Within PBEsol, hexagonal Ti2NBr (P-6m2, #187) is found to have a ΔH_f of -1.01 eV per atom.